r2SCAN with HSE06 band edges gives the point defect Al_i in half-Heusler AlLiGe (in the growth that favours it most) (remark: further charges may be stable) a formation energy at the VBM for charge state +2 of 2.38 eV, a formation energy at the VBM for charge state +1 of 2.10 eV and a formation energy at the VBM for charge state 0 of 2.51 eV. r2SCAN+rVV10 predicts that the (001) surface plane of Sn3GeTe4 (P4/mmm) (half a layer of SnTe termination above SnTe and GeTe) has a mean tensile surface stress (τ11 + τ22)/2 of 0.6 N/m. r2SCAN meta-GGA gives Cu migration by the interstitial mechanism in InP (zinc-blende, charge +1) a migration energy Em for 3D transport of 0.75 eV. r2SCAN+U+rVV10 gives the (010) surface plane of Bi2CoO7S (Pbcm) (half a layer of O termination above Co, from the bulk band edges) an ionization energy of 6.94 eV. HSE06 hybrid DFT predicts that the point defect F_Se in ZnCdMg2Se4 (I-42m) has a (+1/−1) transition level above the valence band of 2.33 eV and a (+1/−1) transition level below the conduction band of 0.38 eV. r2SCAN meta-GGA gives the (10-10) surface plane of lonsdaleite germanium (Ge termination above Ge) an E_surf of 0.96 J/m2. Measurements on Ge (Fd-3m) find a surface energy of 1.06 J/m² ({111} implied). HSE06 hybrid DFT predicts that the N_O–F_i center in monoclinic hafnia (remark: N_O–F_i(0) can rearrange into a lower defect; N_O–F_i can rearrange into a lower defect) has a metastable (0/−1) acceptor level above the valence band of 2.83 eV and a metastable (0/−1) acceptor level below the conduction band of 2.86 eV. r2SCAN with HSE06 band edges predicts that the point defect Ru_Y in YAG (YAG) (in the growth that favours it most) has a formation energy (EF = Eg/2) of 2.33 eV. r2SCAN meta-GGA gives the (121) surface plane of lanthanum cobaltite (Pnma) (4 O termination above O) an E_surf of 1.48 J/m2. r2SCAN meta-GGA gives the (111) surface plane of Sm3RbF10 (Fm-3m) (3 F termination above 3 F and RbSm3, from the bulk band edges) (remark: 4f levels left out) an ionization energy of 8.75 eV. r2SCAN+rVV10 gives the (10-1) surface of CsAuCl4 (C2/c) (ending in Cl over Cl and CsAu) an E_surf of 0.17 J/m2. HSE06 hybrid DFT predicts that the Ta_Hf–Y_Hf center in HZO (Pc) (an ordered alloy) (remark: some electrons of Ta_Hf–Y_Hf(-4) may be the host's own; some electrons of Ta_Hf–Y_Hf(-5) may be the host's own; Ta_Hf–Y_Hf(-5) may not be converged) has a (−4/−5) transition level above the valence band of 5.51 eV and a (−4/−5) transition level below the conduction band of 0.07 eV.